RPBE//rev-vdW-DF2 predicts that H adatom on Si-terminated IrSi(011) (axes b < a < c) at an I precoverage of 8.9 nm⁻² (surface cell area 1.57 nm²) (remark: the same calculation in rev-vdW-DF2 missed its lab check on clean surfaces) has a formation energy relative to H2(g) of -0.27 eV and a ΔΔE_ads vs. clean surface (positive = weaker binding) of -0.04 eV.